Calculations on Zn$_4$SSe$_2$Te (space group #160) with r²SCAN yield a volume per atom of 19.3 A^3/atom.
Calculations on TiNbO4 (space group I-4m2) (+2% uniaxial strain along [001]) with AM05 yield a volume per atom of 12.5 A^3/atom.
Calculations on Tl$_2$Ba$_3$O$_6$ (space group #139) with GGA-PBEsol yield a volume per atom of 18.1 A^3/atom.
Calculations on Ba2AsCl (space group P4/mmm) with r²SCAN yield a volume per atom of 36.0 A^3/atom.
With OFR2, we obtain for InV$_2$N (space group #194) a volume per atom of 12.9 A^3/atom.
With r²SCAN, we obtain for ZnPd$_2$Sc (space group #123) a volume per atom of 15.7 A^3/atom.
Calculations on K$_3$RbMg$_4$Bi$_4$ (space group No. 107) with HSE yield a volume per atom of 34.4 A^3/atom.
Calculations on InNiPdZn (space group #216) with LAK yield a volume per atom of 15.7 A^3/atom.
With PET-OMat-S (machine-learned potential), we obtain for ZnFeMn$_2$ (space group #216) a volume per atom of 11.7 A^3/atom.
Calculations on PdCs$_2$F$_3$Cl (space group #38) with HSE yield a volume per atom of 27.4 A^3/atom.
With GGA-PBEsol, we obtain for V2Os (space group P-3m1) a volume per atom of 13.1 A^3/atom.
With r2SCAN+SOC, we obtain for Al$_2$Ga$_2$As$_2$PSb (space group #3) a volume per atom of 23.7 A^3/atom.